Janus PtSSe (space group P3m1), sheet, 2 layers | PBE+D3(BJ) | mean NN distance 2.447 Å | vertical height h between the lowest and highest atoms 7.403 Å | average spacing between adjacent layers 4.857 Å
CHf₄N₃ (space group No. 12) | SevenNet-0 (machine-learned potential) | incompressibility 255 GPa